First-principles data

r2SCAN gives Ru (Fm-3m) (in tension along [110], other stresses relaxed) a length of the most stretched Ru–Ru bond at 0% tensile strain of 2.676 Å, a length of the most stretched Ru–Ru bond at 1% tensile strain of 2.703 Å and a length of the most stretched Ru–Ru bond at 2.5% tensile strain of 2.743 Å.